Calculated properties

[LDA on r2SCAN+rVV10 geometries] short-circuited HfN(111)/Hf0.5Zr0.5O2(001)/HfN(111) capacitor with a polar Pca2_1 film and N-terminated electrodes, 8-cation-layer ordered-alloy film, NaCl-type HfN coherently strained to it, single domain, atomically abrupt interfaces, cubic fluorite as the polarization reference (remark: the same calculation in r2SCAN+rVV10 missed its lab check; the electrode is strained by up to 5.3%; an electrode reconstructed; sensitive to spin; includes any change in the interface's bonding): change in the electron barrier on polarization switching (pointing away from the electrode minus toward it) = 0.60 eV
[PBEsol with a finer k-mesh on r2SCAN+rVV10 geometries] short-circuited Ir(111)/Hf0.5Zr0.5O2(111)/Ir(111) capacitor with the film in the ferroelectric Pca2_1 phase, 6 cation planes thick, ordered alloy, fcc Ir strained to fit the film, abrupt single-domain model, polarization counted from cubic fluorite, with 1/2 O added for each outermost cation at its top interface, at the top electrode (remark: the same calculation in r2SCAN+rVV10 missed its lab check; includes any change in the interface's bonding): change in the electron barrier on polarization switching (pointing away from the electrode minus toward it) = 0.24 eV
[RPBE on r2SCAN+rVV10 geometries] short-circuited MIM structure (insulator: wurtzite ZnO(0001), electrodes: IrAl(110)), single-domain film of 8 cation layers, abrupt interfaces, CsCl-type IrAl coherently strained to the film (remark: the same calculation in r2SCAN+rVV10 missed its lab check; the electrode is strained by up to 6.5%; an electrode reconstructed; a band edge is near the Fermi level in r2SCAN+rVV10, so carriers may spill into the film; includes any change in the interface's bonding): change in the electron barrier on polarization switching (pointing away from the electrode minus toward it) = -0.33 eV
[PBEsol with a finer k-mesh on r2SCAN+rVV10 geometries] short-circuited Au(111)/wurtzite Zn0.67Mg0.33O(0001)/Au(111) capacitor, sharp-interface monodomain model, 8 cation planes, ordered supercell with zigzag minority-cation chains, Au (fcc, Fm-3m) strained to the film's in-plane cell (remark: the same calculation in r2SCAN+rVV10 missed its lab check; an electrode reconstructed; a band edge may be pinned at the Fermi level; includes any change in the interface's bonding): change in the electron barrier on polarization switching (pointing away from the electrode minus toward it) = 0.48 eV
[r2SCAN+rVV10] a shorted capacitor of polar (Pca21) Hf0.5Zr0.5O2 (001) between Mo(110) electrodes, 8 cation planes thick, ordered alloy, bcc Mo strained to fit the film, abrupt single-domain model, polarization counted from cubic fluorite, with Al in place of the metal of the electrode's first plane at its top interface, at the top electrode (remark: this method missed its lab check; an electrode reconstructed; includes any change in the interface's bonding): change in the electron barrier on polarization switching (pointing away from the electrode minus toward it) = 0.76 eV, effective screening length = 0.068 Å
[PBEsol with a finer k-mesh on r2SCAN+rVV10 geometries] a shorted capacitor of polar (Pca21) Hf0.5Zr0.5O2 (001) on Ti-ended TiN(111) and under Ir(111), 8 cation planes thick, ordered alloy, rock-salt TiN and fcc Ir strained to fit the film, abrupt single-domain model, polarization counted from cubic fluorite, at the top electrode (remark: the same calculation in r2SCAN+rVV10 missed its lab check; the top electrode is strained by up to 6.9%; includes any change in the interface's bonding): change in the electron barrier on polarization switching (pointing away from the electrode minus toward it) = -0.81 eV
[PBEsol on r2SCAN+rVV10 geometries] W/o-ZrO2/W stack in short circuit ((001)-oriented Pca2_1 film, (110)-oriented metal), 8 cation planes thick, bcc W strained to fit the film, abrupt single-domain model, polarization counted from cubic fluorite, with 1/2 N added for each outermost cation at its top interface, at the bottom electrode (remark: the same calculation in r2SCAN+rVV10 missed its lab check; includes any change in the interface's bonding): change in the electron barrier on polarization switching (pointing away from the electrode minus toward it) = -0.33 eV
[RPBE on r2SCAN+rVV10 geometries] wurtzite-phase Zn0.67Mg0.33O (0001) layer between two grounded N-terminated HfN (111) contacts, 8-cation-plane alloy slab with ordered zigzag chains of the minor cation, HfN in the NaCl structure epitaxially strained to the slab, atomically abrupt contacts, no domain walls (remark: the same calculation in r2SCAN+rVV10 missed its lab check; an electrode reconstructed; a band edge is near the Fermi level in r2SCAN+rVV10, so carriers may spill into the film; includes any change in the interface's bonding): change in the electron barrier on polarization switching (pointing away from the electrode minus toward it) = 0.60 eV